| formula | symmetry | case | functional | remark | result |
|---|---|---|---|---|---|
| Ba2FeO6Ta | P4/mmm, no. 123 | - | DFT-PBEsol | not the ground state | electronic density of states near the Fermi level (within about 0.2 eV) 0.246 states/eV per atom; spin polarisation of the electronic states near the Fermi level -51.35 %; highest spin moment of any atom 3.354 Bohr magnetons |
| ordered Hg0.25Cd0.75S0.75Se0.25 | P3m1, no. 156 | - | Stillinger-Weber (force field) | - | elastic stiffness c44 31.24 GPa |
| MoS4Ta | P-6m2, no. 187 | ε_biax = -3.6% in the (0001) plane | PBE+D3(BJ) | - | electronic density of states near the Fermi level (within about 0.2 eV) 0.386 states/eV per atom; elastic strain energy 43.84 meV per atom; mean in-plane stress σ_∥ (positive = tensile) -11.15 GPa |
| CuMg2O4Zn | R3m, no. 160 | - | SevenNet-l3i5 (machine-learned potential) | without LO-TO splitting | highest optical phonon frequency at Γ 564 cm^-1 |
| Mg3STe2 | P3m1, no. 156 | - | DFT-PBEsol | - | V/N 29.4 Å³/atom |
| CdO6Sn5 | P4mm, no. 99 | - | rev-vdW-DF2 | - | enthalpy of formation -1.32 eV per atom |
| KLaO6Zr2 | Pmma, no. 51 | ε_biax = +1.5% in the (001) plane | DFT-PBE | - | longest O bond length in the first coordination shell 2.379 Å; relative change in the (001) interplanar spacing -1.032 % |
| HfO6RuSr2 | C2/m, no. 12 | ε_biax = +1% in the (001) plane | MACE-MPA-0 (machine-learned potential) | - | elastic strain energy 1.880 meV per atom; mean in-plane stress σ_∥ (positive = tensile) 2.269 GPa |
| HfO9Pb3TiZr | P3m1, no. 156 | ε_biax = +2% in the (0001) plane | GLLB-SC | - | directional harmonic mean hole mass ⟨1/m_h*⟩⁻¹ 0.854 m_e |
| PtSi4Zr | Amm2, no. 38 | - | DFT-PBE | - | electronic density of states near the Fermi level (within about 0.2 eV) 0.470 states/eV per atom |
| Bi2SeTe2 | - | isolated sheet, isotropic in-plane strain of +0.75% | PBE+rVV10L | - | m_e* 0.09 m_e |
| S8Sn3Zr | R-3m, no. 166 | - | DFT-r2SCAN | doubtful | mean electronic dielectric constant ε_∞ 7.132; n_∞ (orientational average) 2.671 |